Simulation summary

According to HSE, Hf on Al's site next to Si on Al's site in wurtzite AlN in P63mc (charge +1, spin 1/2, about C1 symmetry, nucleus: Al with 4 N at 1.86 to 1.94 Å, 2.94 Å from the atom with the most spin) (remark: sensitive to the k-mesh) has a quadrupole coupling eQVzz/h of ²⁷Al of 6.04 MHz, a field-gradient asymmetry η of 0.57, a net spin on the atom (in its Voronoi cell) of 0.057 electrons, a net p spin on the atom (in its PAW sphere) of 0.004 electrons and a net d spin on the atom (in its PAW sphere) of 0.008 electrons.